Simulation summary

We ran optB88-vdW on rev-vdW-DF2 geometries on an ordered monolayer of the alcohol C8H18O (R-OH → RO* + H*, R = octyl, H* on a surface anion) on bare La₂O₃(0001) in its hexagonal polymorph (4.99 × 10¹⁴ molecules/cm², 2 per cell) (remark: not checked against measurements; includes a rearrangement of the surface) and found that its reaction energy per molecule (from the uncoated surface and the gas, negative if favourable) is -1.98 eV.
When Ag on In's site in bixbyite In2O3 in Ia-3 (charge -1, spin 1/2, on the In site with 6 O at a mean 2.19 Å, about C2 symmetry, nucleus: In with 6 O at 2.13 to 2.25 Å, 3.43 Å from the atom with the most spin, mean of 2 alike) is calculated with r2SCAN on HSE06 geometries, the quadrupole coupling eQVzz/h of ¹¹⁵In is 154 MHz and the net spin on the atom (in its Voronoi cell) is -0.001 electrons.
When a Hf atom (bonded to 4 N, and to O of the surface) of intact adsorbed Hf(NMe2)4 on Si₀.₅Ge₀.₅(100) with Si–OH and Ge–H on every dimer, alternating sides along the dimer row (surface coverage 0.82 nm⁻²) is calculated with PBEsol ΔSCF on r2SCAN+rVV10 geometries (remark: its lab check passed, but had no case like this; one random arrangement of the alloy; its calibration, in a metal, may not carry over; at best metastable, as a reacted form is lower; less sure, as electrons probably drifted into a level that the hole pulls down; less sure for a transition metal in a compound), the core-level Hf 4f7/2 binding energy (from the vacuum level of the adsorbate-free surface, calibrated to one measured line) is 19.76 eV.
When an O vacancy next to 2 substitutional N on 2 neighboring O sites, near the interface of amorphous HfO₂ on amorphous In₂O₃ (distance from interface 1 into the amorphous In₂O₃: 6.5 Å) is calculated with HSE06 (remark: one site in one model; a lower structure may be missing; involves a charge at which two N have bonded as N2 or its anion; the defect moves or rebonds away from this site; includes a wider rearrangement of the stack; not checked against measurements), the passivation reaction energy (negative if exothermic) exchanging atoms with N2 molecules and O2 molecules (Fermi level at mid-gap of amorphous In2O3) is -0.14 eV.
We ran HSE06 on r2SCAN geometries on an O atom (bonded to 1 Ga and 3 Zn; 2.54 Å from the defect) at an O vacancy (charge +2; the missing O was bonded to 1 Ga and 2 Zn; nearest metals Ga at 1.8 Å, Zn at 2.1 Å, Zn at 2.5 Å, Zn at 3.2 Å and Zn at 3.6 Å) in amorphous gallium-zinc oxide (1:5 Ga:Zn) (remark: such values missed their lab check; a learned potential made the glass) and found that its quadrupole coupling C_Q of ¹⁷O is 3.02 MHz.
We ran DD-RSH-CAM on interstitial Ru (Ruᵢ) in rhombohedral barium titanate in R3m, #160 and found that its distance from the Ru atom to its nearest neighbour, O (charge +6) is 1.74 Å, its distance from the Ru atom to its nearest neighbour, O (charge +4) is 1.88 Å, its distance from the Ru atom to its nearest neighbour, O (charge +3) is 1.92 Å, its distance from the Ru atom to its nearest neighbour, O (charge +2) is 2.01 Å, its distance from the Ru atom to its nearest neighbour, O (charge +1) is 2.05 Å and its distance from the Ru atom to its nearest neighbour, O (charge 0) is 2.06 Å.
We ran r2SCAN on interstitial F (Fᵢ) in orthorhombic Mo₂C (dimolybdenum carbide) in Pbcn, #60 (most stable position, F coordination: 3 Mo + 1 C, F source: F₂(g)) (remark: not checked against measurements) and found that its solution energy (without zero-point energy) is 0.30 eV and its solution energy (with zero-point energy) is 0.32 eV.
When a Ga atom (with a share of the trapped electrons; neighbours O at 1.86, 1.90 and 1.96 Å; nearest metal Ga at 2.62 Å; 1.41 Å from the defect) at an O vacancy (charge 0; the missing O was bonded to 1 In and 2 Ga; nearest metals Ga at 1.3 Å, Ga at 1.4 Å, In at 2.6 Å, Ga at 3.3 Å and In at 3.7 Å) in amorphous indium-gallium oxide (1:5 In:Ga) is calculated with HSE06 on r2SCAN geometries (remark: such values missed their lab check; a learned potential made the glass), the quadrupole coupling C_Q of ⁷¹Ga is -24.2 MHz and the field-gradient asymmetry η is 0.53.
When the band of the B-O stretch of O bonded to B and Si (one mode per cell) at the reacting site after the step O-SiMe3* + BCl3 → O-BCl2* + SiMe3Cl (earlier: SiMe3(NMe2) binds at O-H and loses NMe2 as HNMe2) on α-cristobalite SiO2(101) with 4.9 single silanols per nm² (1.6 nm² cell) is calculated with PBEsol (remark: not checked against measurements; the product may have lower forms), the infrared intensity (per cell, field normal to the surface) is 380 km/mol.
We ran DD-r2SCAN on Mg on Si's site next to interstitial C in 4H-SiC in P63mc (on the quasi-cubic site of Si, net spin 1 μB at charge +1 and 0 μB at charge 0, in a metastable form at charge +1) and found that its mass-weighted displacement ΔQ between the charge states (+1/0) is 0.82 amu^½ Å and its largest displacement of an atom between the charge states (+1/0) is 0.07 Å.
When the B–Mg complex (BN–MgB) in h-boron nitride (at the measured lattice, charge +1, atom: Mg with 5 N at 2.26 to 2.69 Å and 7 B at 2.30 to 2.68 Å, part of the defect) is calculated with r2SCAN (remark: the vacancy's electrons may be shared out unevenly), the Bader charge of Mg (ground state) is 1.60 e.
When the Sc–Si complex (ScAl–SiAl) in wurtzite aluminum nitride (charge 0, spin 1/2, about C1 symmetry, nucleus: Al with 4 N at 1.87 to 1.90 Å, 5.29 Å from the atom with the most spin) is calculated with HSE06 (remark: the isotropic part lacks core polarization), the isotropic ²⁷Al hyperfine coupling a is 25.4 MHz and the axial ²⁷Al hyperfine coupling b (A∥ = a + 2b) is 0.87 MHz.